Relaxed structures from a DFT study of interstitial H near the interface of nitrided SiO2 on 4H-SiC(11-20)

They can include metastable forms and reference structures, such as a clean host or a free molecule. Learned potentials proposed many of the starting structures, and made any amorphous part.

A periodic cell (C68H5N12O60Si107, charge -1), relaxed in r2SCAN:
252
Lattice="10.6618 0 0 0 10.0772 0 0.2082 1.0451 27.3764" pbc="T T T"
Si 2.634 0.166 0.592
C 2.72 2.129 0.555
Si 0.944 2.881 0.631
Si 8.011 0.404 0.721
Si 9.945 5.385 0.687
Si 6.19 7.818 0.709
C 6.297 9.692 0.697
Si 6.264 2.856 0.781
N 0.872 4.644 0.849
Si 4.582 5.286 0.774
Si 0.936 7.838 0.766
N 1.003 9.603 0.841
N 7.849 2.154 0.904
N 6.207 4.608 0.892
N 4.616 7.039 0.902
N 10.008 7.137 0.893
C 0.036 2.129 2.125
C 8.928 4.67 2.124
C 7.199 7.174 2.147
C 3.613 9.66 2.123
C 8.957 9.703 2.149
Si 0.071 0.239 2.164
Si 5.37 0.266 2.197
C 5.341 2.149 2.24
Si 3.576 2.746 2.199
Si 8.906 2.779 2.173
C 3.576 4.643 2.214
Si 1.813 5.274 2.202
Si 7.158 5.287 2.196
C 1.869 7.155 2.218
Si 3.64 7.754 2.207
Si 8.975 7.802 2.176
Si 2.712 0.222 3.708
Si 8.063 0.252 3.731
C 2.686 2.121 3.72
C 8.056 2.154 3.743
Si 0.911 2.755 3.719
C 0.927 4.648 3.743
Si 9.814 5.287 3.727
C 9.823 7.188 3.743
Si 6.292 7.802 3.731
C 0.931 9.69 3.732
C 6.279 9.695 3.723
Si 6.263 2.771 3.761
C 6.277 4.665 3.753
Si 4.487 5.277 3.761
C 4.51 7.179 3.762
Si 0.95 7.797 3.752
Si 0.052 0.244 5.28
Si 5.386 0.244 5.271
C 0.041 2.138 5.268
C 5.372 2.139 5.282
Si 3.591 2.756 5.274
Si 8.929 2.766 5.286
C 3.595 4.646 5.285
C 8.93 4.656 5.267
Si 1.817 5.278 5.284
Si 7.155 5.288 5.289
C 1.833 7.175 5.282
C 7.167 7.183 5.271
Si 3.612 7.801 5.291
Si 8.941 7.805 5.283
C 3.606 9.691 5.259
C 8.937 9.694 5.27
C 2.706 2.139 6.814
C 8.037 2.144 6.819
Si 0.93 2.763 6.815
Si 6.26 2.768 6.822
C 0.931 4.652 6.816
C 6.264 4.657 6.819
Si 4.486 5.283 6.827
Si 9.819 5.286 6.815
C 4.494 7.179 6.824
C 9.827 7.181 6.812
Si 0.941 7.803 6.821
Si 6.271 7.805 6.814
C 0.938 9.692 6.819
C 6.268 9.694 6.806
Si 2.713 10.323 6.814
Si 8.046 10.326 6.816
C 5.369 2.144 8.347
C 10.703 2.141 8.349
C 8.927 4.654 8.346
C 1.829 7.18 8.347
C 7.16 7.183 8.342
C 8.934 9.694 8.348
Si 5.377 10.328 8.349
Si 3.593 2.767 8.366
Si 8.925 2.766 8.365
C 3.595 4.656 8.357
Si 1.818 5.285 8.36
Si 7.152 5.289 8.359
Si 3.605 7.806 8.368
Si 8.937 7.805 8.352
C 3.6 9.696 8.353
Si 10.71 10.324 8.37
C 2.7 2.144 9.906
C 8.03 2.144 9.897
Si 0.92 2.764 9.901
Si 6.254 2.773 9.889
C 0.926 4.653 9.886
C 6.259 4.661 9.886
Si 4.485 5.289 9.902
Si 9.809 5.283 9.897
C 4.499 7.187 9.901
C 9.829 7.179 9.874
Si 0.945 7.802 9.891
Si 6.276 7.808 9.888
C 0.937 9.693 9.914
C 6.268 9.697 9.873
Si 2.713 10.325 9.909
Si 8.046 10.328 9.896
C 10.691 2.139 11.429
C 5.368 2.157 11.414
C 3.602 4.669 11.432
C 8.908 4.652 11.426
Si 1.816 5.278 11.433
Si 7.134 5.293 11.438
C 1.84 7.186 11.407
C 7.166 7.192 11.41
Si 8.954 7.805 11.418
C 3.602 9.705 11.45
C 8.929 9.699 11.427
Si 5.389 10.332 11.413
Si 3.58 2.778 11.458
Si 8.906 2.761 11.457
Si 3.621 7.806 11.457
Si 10.706 10.32 11.473
C 9.872 7.18 12.926
C 6.284 9.7 12.945
C 8.004 2.134 13.021
C 2.653 2.158 13.033
Si 0.876 2.745 13.004
Si 6.24 2.793 12.975
C 0.911 4.639 12.957
C 6.245 4.68 12.999
Si 4.455 5.299 13.014
Si 9.822 5.286 12.964
C 4.546 7.184 13.023
Si 0.977 7.796 12.972
Si 6.321 7.799 12.99
Si 8.06 10.314 13.001
Si 2.692 10.351 13.002
C 0.94 9.689 13.068
N 5.208 2.153 14.243
N 1.999 7.122 14.223
N 10.563 2.021 14.304
N 3.443 4.643 14.317
N 7.332 7.151 14.285
N 9.005 9.607 14.329
Si 8.965 7.837 14.437
Si 5.335 10.47 14.362
Si 8.981 2.792 14.519
Si 3.626 2.9 14.469
C 8.968 4.657 14.502
Si 1.79 5.389 14.452
Si 7.235 5.383 14.49
Si 3.562 7.831 14.481
C 3.639 9.699 14.475
Si 10.588 10.354 14.555
H 3.13 10.061 15.379
O 6.338 10.118 15.571
O 6.254 4.872 15.686
O 0.779 5.197 15.687
O 9.829 7.237 15.67
H 8.401 2.268 15.776
O 4.128 7.353 15.931
O 3.153 2.526 16.002
Si 9.717 5.562 16.048
O 0.447 9.96 16.081
H 8.277 5.887 16.519
Si 6.424 10.004 17.148
O 4.129 4.697 17.191
Si 5.724 5.05 17.182
Si 3.354 3.306 17.426
Si 4.643 7.607 17.436
O 9.898 4.779 17.52
O 5.161 9.127 17.638
O 7.793 9.295 17.568
O 5.845 6.565 17.723
Si 0.539 9.975 17.71
O 6.497 1.398 17.763
O 1.939 3.513 18.142
O 0.366 1.423 18.202
O 6.442 4.002 18.183
O 1.975 9.445 18.25
O 4.286 2.469 18.473
O 3.474 7.37 18.53
O 10.106 9.103 18.548
Si 5.892 2.566 18.667
Si 8.553 9.234 18.982
Si 1.011 2.596 19.089
Si 10.041 4.936 19.084
O 0.553 6.023 19.411
Si 2.767 8.561 19.356
O 10.486 3.497 19.706
O 7.935 7.968 19.775
O 8.737 5.446 19.939
O 8.295 10.539 19.928
O 3.939 9.419 20.076
O 6.374 2.34 20.184
O 1.955 2.008 20.269
O 1.817 7.982 20.542
Si 0.726 6.825 20.797
Si 8.5 6.829 20.759
Si 7.257 1.205 20.929
O 9.941 7.41 21.26
Si 4.601 9.793 21.494
O 6.182 10.171 21.458
Si 2.397 1.785 21.784
O 3.796 1.018 21.998
O 1.117 5.783 21.988
O 7.507 6.608 22.017
O 8.121 1.967 22.082
O 1.188 0.948 22.484
O 4.356 8.543 22.496
O 2.626 3.158 22.627
O 9.727 4.147 22.663
O 7.042 4.204 22.922
Si 8.378 3.277 23.009
Si 0.225 5.181 23.197
Si 6.876 5.782 23.269
O 5.337 6.285 23.544
Si 4.965 7.861 23.821
O 10.217 6.382 24.018
O 6.412 8.522 24.048
Si 1.031 10.822 24.076
Si 2.32 3.375 24.2
O 1.222 4.537 24.288
O 10.145 10.692 24.449
O 8.619 2.776 24.542
O 1.919 9.566 24.527
O 7.712 5.975 24.656
O 1.654 2.04 24.829
O 7.564 10.524 25.009
O 3.619 3.721 25.083
Si 9.104 6.659 25.128
O 4.024 8.211 25.112
O 8.891 8.259 25.072
Si 8.904 1.327 25.184
Si 7.435 8.935 25.198
Si 2.869 9.155 25.766
Si 4.046 3.987 26.614
O 9.519 6.113 26.595
O 6.891 8.402 26.617
O 3.403 10.479 26.611
O 9.167 1.323 26.774
O 5.599 3.473 26.827
H 0.408 3.616 26.774
O 4.111 5.617 26.837
O 1.904 8.357 26.797
H 5.966 11.083 27.182

A periodic cell (C68H5N12O60Si107, charge -1), relaxed in r2SCAN:
252
Lattice="10.6618 0 0 0 10.0772 0 0.2082 1.0451 27.3764" pbc="T T T"
Si 2.644 0.184 0.596
C 2.732 2.145 0.562
Si 0.959 2.897 0.634
Si 8.029 0.414 0.724
Si 9.963 5.398 0.696
Si 6.205 7.828 0.714
C 6.314 9.703 0.705
Si 6.274 2.868 0.776
Si 4.597 5.3 0.778
Si 0.945 7.857 0.77
N 7.859 2.165 0.913
N 6.219 4.619 0.905
N 0.89 4.657 0.866
N 4.631 7.051 0.919
N 10.022 7.15 0.912
N 1.015 9.62 0.857
C 0.049 2.142 2.133
C 8.944 4.681 2.138
C 3.627 9.674 2.131
Si 0.083 0.253 2.171
Si 5.385 0.278 2.199
C 5.356 2.16 2.245
Si 3.591 2.758 2.198
Si 8.919 2.791 2.176
C 3.593 4.655 2.225
Si 1.832 5.287 2.209
Si 7.174 5.298 2.2
C 1.883 7.168 2.224
C 7.213 7.185 2.16
Si 3.654 7.767 2.212
Si 8.989 7.813 2.184
C 8.97 9.715 2.163
Si 2.728 0.232 3.711
Si 8.078 0.261 3.735
C 2.702 2.132 3.727
Si 0.926 2.766 3.721
Si 9.83 5.296 3.732
Si 6.307 7.812 3.735
C 0.947 9.701 3.743
C 6.294 9.704 3.731
C 8.071 2.163 3.753
Si 6.278 2.78 3.761
C 0.944 4.659 3.754
C 6.293 4.674 3.763
Si 4.503 5.287 3.763
C 4.526 7.189 3.772
C 9.839 7.197 3.756
Si 0.966 7.807 3.756
Si 0.069 0.252 5.283
Si 5.402 0.252 5.272
C 0.058 2.146 5.276
C 5.389 2.147 5.289
Si 3.607 2.763 5.275
Si 8.946 2.774 5.29
C 3.613 4.653 5.293
C 8.947 4.663 5.279
Si 1.835 5.285 5.288
Si 7.172 5.295 5.292
C 1.85 7.183 5.291
C 7.184 7.19 5.28
Si 3.629 7.809 5.293
Si 8.958 7.813 5.288
C 3.622 9.699 5.266
C 8.953 9.702 5.28
C 2.724 2.145 6.821
C 8.055 2.149 6.829
Si 0.948 2.769 6.817
Si 6.277 2.773 6.824
C 0.95 4.657 6.825
C 6.282 4.662 6.828
Si 4.505 5.288 6.828
Si 9.838 5.292 6.82
C 4.512 7.185 6.832
C 9.845 7.186 6.824
Si 0.959 7.808 6.823
Si 6.289 7.811 6.816
C 0.955 9.697 6.827
C 6.285 9.699 6.813
Si 2.731 10.328 6.815
Si 8.063 10.332 6.819
C 7.18 7.186 8.348
Si 5.396 10.331 8.35
C 5.388 2.148 8.354
C 10.721 2.144 8.357
Si 3.612 2.77 8.366
Si 8.944 2.769 8.368
C 3.615 4.659 8.362
C 8.947 4.657 8.357
Si 1.839 5.288 8.361
Si 7.173 5.292 8.361
C 1.848 7.184 8.354
Si 3.624 7.809 8.368
Si 8.956 7.808 8.358
C 3.618 9.699 8.358
C 8.952 9.697 8.357
Si 0.067 10.327 8.371
C 2.72 2.145 9.911
C 8.051 2.145 9.907
Si 0.94 2.763 9.903
Si 6.274 2.773 9.891
C 0.948 4.653 9.895
C 6.282 4.661 9.895
Si 4.507 5.291 9.898
Si 9.832 5.284 9.9
C 4.519 7.188 9.905
C 9.848 7.18 9.889
Si 0.965 7.804 9.893
Si 6.296 7.811 9.887
C 0.956 9.694 9.918
C 6.287 9.698 9.878
Si 2.732 10.326 9.909
Si 8.064 10.328 9.899
C 10.713 2.138 11.437
C 5.389 2.156 11.419
C 8.933 4.649 11.44
C 3.629 4.667 11.432
Si 1.843 5.276 11.429
Si 7.16 5.294 11.436
C 1.859 7.183 11.412
C 7.187 7.191 11.414
Si 8.975 7.808 11.428
C 8.948 9.699 11.437
Si 5.407 10.331 11.413
Si 3.601 2.774 11.458
Si 8.928 2.754 11.462
Si 3.64 7.808 11.454
C 3.62 9.705 11.452
Si 10.726 10.317 11.473
C 6.3 9.699 12.947
C 8.027 2.131 13.034
C 2.675 2.155 13.036
Si 0.899 2.73 13.01
Si 6.259 2.777 12.978
C 0.942 4.634 12.97
C 6.275 4.667 13.007
Si 4.491 5.299 12.999
Si 9.854 5.29 12.956
C 4.561 7.182 13.02
C 9.898 7.178 12.955
Si 1.005 7.796 12.973
Si 6.328 7.804 12.979
Si 2.712 10.348 13.003
Si 8.077 10.303 13.01
C 0.958 9.685 13.064
N 5.233 2.147 14.25
N 2.024 7.114 14.234
N 10.581 2.008 14.314
N 3.5 4.634 14.306
N 7.333 7.139 14.27
N 9.018 9.581 14.337
Si 1.89 5.379 14.411
Si 8.946 7.818 14.445
Si 5.353 10.46 14.374
Si 8.999 2.771 14.535
Si 3.654 2.881 14.476
C 9.009 4.67 14.528
Si 7.253 5.377 14.461
Si 3.597 7.836 14.495
C 3.652 9.7 14.475
Si 10.608 10.331 14.556
H 3.147 10.055 15.384
O 6.348 10.095 15.573
O 0.924 5.153 15.718
O 9.65 7.099 15.745
H 8.416 2.275 15.798
O 6.473 4.897 15.786
Si 9.98 5.484 15.924
O 4.181 7.364 15.926
O 3.16 2.527 15.997
O 0.467 9.876 16.043
O 4.181 4.683 17.105
Si 5.766 5.042 17.222
Si 6.451 10.024 17.163
Si 3.358 3.331 17.42
O 9.516 4.976 17.372
Si 4.675 7.602 17.457
O 7.888 9.449 17.522
O 6.406 1.437 17.727
O 5.886 6.566 17.703
O 5.216 9.11 17.662
Si 0.579 9.952 17.686
O 0.496 1.436 18.053
O 1.928 3.599 18.08
O 6.426 3.993 18.239
O 2.007 9.379 18.178
O 4.236 2.512 18.513
O 3.468 7.304 18.484
O 10.133 9.159 18.555
Si 5.849 2.564 18.712
Si 0.979 2.648 18.989
Si 9.838 4.962 18.978
Si 8.569 9.27 18.993
O 0.4 5.995 19.235
Si 2.7 8.455 19.332
O 10.332 3.472 19.404
O 7.821 8.033 19.635
O 8.588 5.345 19.884
O 8.303 10.582 19.943
O 3.875 9.278 20.079
O 1.847 2.128 20.25
O 6.322 2.296 20.211
H 6.558 6.328 20.429
O 1.643 7.911 20.418
Si 0.444 6.822 20.648
Si 7.997 6.725 20.662
Si 7.22 1.164 20.952
O 9.664 7.364 21.022
O 6.14 10.105 21.415
Si 4.555 9.739 21.461
Si 2.377 1.819 21.729
O 3.761 1.011 21.847
O 0.908 5.781 21.835
O 8.02 1.927 22.146
O 7.739 6.658 22.343
O 1.185 0.985 22.462
O 4.302 8.561 22.542
O 2.691 3.156 22.596
O 9.691 4.047 22.641
Si 8.318 3.255 23.039
O 7.006 4.208 23.002
Si 10.796 5.168 23.106
Si 6.887 5.793 23.381
O 5.328 6.3 23.6
Si 4.949 7.869 23.844
O 10.127 6.299 24.017
Si 2.321 3.423 24.146
O 6.374 8.569 24.081
Si 1.037 10.868 24.056
O 1.235 4.59 24.151
O 1.939 9.624 24.523
O 10.159 10.703 24.456
O 8.595 2.77 24.578
O 1.64 2.102 24.797
O 7.627 5.92 24.848
O 3.593 3.767 25.081
O 4.01 8.217 25.144
O 8.881 8.222 25.079
O 7.587 10.51 25.057
Si 8.918 1.326 25.199
Si 9.058 6.613 25.151
Si 7.44 8.919 25.204
Si 2.866 9.184 25.761
Si 4.046 4.009 26.603
O 9.548 6.112 26.62
O 6.907 8.397 26.639
O 3.408 10.501 26.622
O 9.199 1.33 26.794
O 5.598 3.488 26.83
H 0.424 3.638 26.775
O 1.896 8.389 26.795
O 4.117 5.635 26.851
H 5.986 11.089 27.187

A periodic cell (C68H5N12O60Si107, net moment 1 μB), relaxed in r2SCAN:
252
Lattice="10.6618 0 0 0 10.0772 0 0.2082 1.0451 27.3764" pbc="T T T"
Si 2.632 0.172 0.592
C 2.721 2.132 0.554
Si 0.946 2.883 0.628
Si 8.012 0.402 0.722
Si 9.948 5.388 0.675
Si 6.194 7.818 0.706
C 6.299 9.691 0.695
Si 6.265 2.855 0.775
N 0.873 4.645 0.845
Si 4.585 5.288 0.769
Si 0.931 7.844 0.764
N 1.002 9.607 0.843
N 7.85 2.153 0.902
N 6.209 4.608 0.889
N 4.62 7.04 0.899
N 10.006 7.139 0.892
C 0.039 2.13 2.125
C 8.931 4.67 2.116
C 7.201 7.173 2.146
C 3.615 9.661 2.121
Si 0.072 0.241 2.164
Si 5.372 0.265 2.193
C 5.345 2.148 2.237
Si 3.58 2.746 2.194
Si 8.909 2.779 2.168
C 3.58 4.644 2.211
Si 1.817 5.275 2.195
Si 7.162 5.286 2.19
C 1.871 7.156 2.212
Si 3.642 7.755 2.201
Si 8.976 7.801 2.174
C 8.959 9.702 2.151
Si 2.716 0.22 3.704
Si 8.066 0.25 3.728
C 2.691 2.12 3.719
C 8.061 2.153 3.743
Si 0.916 2.754 3.715
C 0.932 4.647 3.74
Si 9.819 5.285 3.719
C 9.827 7.186 3.742
Si 0.954 7.796 3.747
Si 6.295 7.8 3.726
C 0.936 9.689 3.733
C 6.283 9.693 3.721
Si 6.268 2.769 3.756
C 6.282 4.662 3.751
Si 4.492 5.276 3.754
C 4.514 7.177 3.758
Si 0.058 0.241 5.275
Si 5.392 0.241 5.265
C 0.048 2.135 5.268
C 5.379 2.136 5.281
Si 3.597 2.752 5.268
Si 8.936 2.763 5.282
C 3.602 4.642 5.282
C 8.937 4.653 5.266
Si 1.824 5.274 5.277
Si 7.162 5.285 5.283
C 1.839 7.172 5.28
C 7.173 7.179 5.269
Si 3.617 7.798 5.283
Si 8.947 7.802 5.278
C 3.612 9.687 5.257
C 8.943 9.69 5.27
C 2.714 2.134 6.813
C 8.046 2.139 6.821
Si 0.938 2.758 6.81
Si 6.268 2.762 6.816
C 0.939 4.646 6.816
C 6.272 4.651 6.819
Si 4.494 5.278 6.818
Si 9.828 5.281 6.81
C 4.502 7.174 6.821
C 9.834 7.175 6.814
Si 0.948 7.798 6.814
Si 6.278 7.8 6.806
C 0.945 9.687 6.819
C 6.275 9.689 6.805
Si 2.72 10.318 6.807
Si 8.053 10.321 6.811
C 5.379 2.138 8.348
C 1.838 7.173 8.345
C 7.17 7.176 8.339
Si 8.946 7.798 8.348
Si 5.387 10.321 8.341
C 10.713 2.134 8.351
Si 3.603 2.76 8.357
Si 8.936 2.759 8.361
C 3.605 4.648 8.354
C 8.937 4.648 8.351
Si 1.829 5.278 8.352
Si 7.163 5.282 8.353
Si 3.613 7.799 8.356
C 3.609 9.689 8.351
C 8.943 9.687 8.351
Si 10.719 10.317 8.363
C 2.712 2.135 9.905
C 8.043 2.136 9.902
Si 0.932 2.753 9.896
Si 6.266 2.763 9.883
C 0.938 4.643 9.889
C 6.273 4.652 9.89
Si 4.498 5.281 9.889
Si 9.823 5.275 9.892
C 4.509 7.178 9.895
C 9.838 7.17 9.881
Si 0.955 7.794 9.882
Si 6.286 7.801 9.876
C 0.947 9.684 9.914
C 6.279 9.689 9.871
Si 2.723 10.316 9.901
Si 8.056 10.319 9.891
C 5.383 2.148 11.415
C 10.705 2.128 11.433
Si 3.593 2.764 11.448
C 8.924 4.64 11.439
C 3.619 4.656 11.427
Si 1.833 5.267 11.42
Si 7.151 5.286 11.43
C 1.849 7.174 11.404
C 7.178 7.182 11.407
Si 3.63 7.799 11.438
Si 8.965 7.799 11.416
C 3.612 9.696 11.447
C 8.942 9.691 11.433
Si 5.4 10.323 11.403
Si 8.92 2.746 11.455
Si 10.719 10.308 11.467
C 9.887 7.169 12.948
C 6.295 9.691 12.94
C 2.667 2.143 13.032
C 8.02 2.126 13.034
Si 0.891 2.72 13.003
Si 6.252 2.771 12.972
C 0.931 4.624 12.968
C 6.266 4.661 13.01
Si 4.481 5.289 12.989
Si 9.844 5.282 12.951
C 4.553 7.171 13.004
Si 0.993 7.788 12.96
Si 6.319 7.797 12.965
Si 2.71 10.335 12.999
Si 8.072 10.297 13.003
C 0.954 9.676 13.069
N 5.224 2.142 14.248
N 2.009 7.104 14.224
N 10.577 2.003 14.318
N 3.492 4.625 14.304
N 7.323 7.138 14.268
N 9.014 9.578 14.339
Si 1.881 5.37 14.402
Si 8.937 7.816 14.429
Si 5.356 10.456 14.362
Si 8.992 2.764 14.531
Si 3.644 2.873 14.462
C 8.999 4.668 14.541
Si 7.241 5.379 14.459
Si 3.584 7.817 14.465
C 3.658 9.683 14.477
Si 10.603 10.327 14.555
H 3.147 10.039 15.383
O 6.385 10.131 15.555
O 0.92 5.154 15.723
O 9.644 7.109 15.741
H 8.414 2.269 15.799
O 6.465 4.929 15.806
Si 9.98 5.499 15.912
O 4.151 7.284 15.891
O 3.149 2.523 15.992
O 0.451 9.893 16.071
O 4.159 4.685 17.128
Si 6.399 10.028 17.141
Si 5.741 5.059 17.227
Si 3.344 3.32 17.409
O 9.545 5.057 17.41
Si 4.623 7.599 17.399
O 5.092 9.143 17.514
O 7.774 9.335 17.574
O 6.426 1.439 17.725
O 5.838 6.585 17.746
Si 0.534 9.974 17.705
O 0.395 1.448 18.106
O 1.911 3.577 18.082
O 6.407 4.016 18.26
O 1.958 9.443 18.267
O 4.232 2.498 18.499
O 3.441 7.357 18.472
O 10.078 9.151 18.556
Si 5.842 2.566 18.698
Si 0.953 2.655 19.005
Si 9.884 5.015 18.989
Si 8.523 9.274 19.001
O 0.442 6.041 19.318
Si 2.749 8.526 19.346
O 10.332 3.53 19.442
H 6.096 9.446 19.405
O 7.922 7.985 19.767
O 8.631 5.466 19.922
O 8.28 10.561 19.972
O 3.934 9.346 20.082
O 6.317 2.303 20.203
O 1.819 2.138 20.265
O 1.791 7.914 20.501
Si 0.671 6.785 20.743
Si 8.447 6.847 20.771
Si 7.216 1.199 20.975
O 9.91 7.392 21.239
Si 4.555 9.797 21.508
O 6.141 10.184 21.546
Si 2.335 1.837 21.751
O 3.732 1.05 21.878
O 1.055 5.714 21.903
O 7.465 6.631 22.026
O 8.076 1.975 22.11
O 1.158 0.974 22.467
O 4.297 8.58 22.538
O 2.618 3.179 22.617
O 9.697 4.124 22.647
O 7.013 4.222 22.932
Si 8.34 3.285 23.034
Si 0.194 5.165 23.166
Si 6.844 5.798 23.287
O 5.306 6.302 23.551
Si 4.939 7.878 23.842
O 10.186 6.379 23.968
O 6.392 8.529 24.054
Si 1.017 10.842 24.064
Si 2.31 3.396 24.192
O 1.21 4.559 24.259
O 10.131 10.712 24.437
O 1.915 9.591 24.512
O 8.593 2.791 24.564
O 7.695 5.987 24.661
O 1.639 2.062 24.813
O 8.886 8.266 25.045
O 7.555 10.529 25.008
O 3.606 3.737 25.078
Si 9.101 6.667 25.109
O 4.007 8.217 25.134
Si 8.893 1.334 25.189
Si 7.43 8.939 25.193
Si 2.849 9.173 25.763
Si 4.044 3.992 26.61
O 9.537 6.126 26.572
O 6.905 8.401 26.617
O 3.392 10.492 26.607
O 9.168 1.317 26.775
O 5.596 3.474 26.822
H 0.408 3.617 26.772
O 4.112 5.621 26.835
O 1.882 8.37 26.785
H 5.969 11.083 27.181
